Simulation summary

VCoSi (space group No. 216) / GGA-PBEsol / lowest optical phonon at the zone centre (negative if imaginary): 308.7 cm⁻¹ / birefringence (extraordinary less ordinary index): 0.000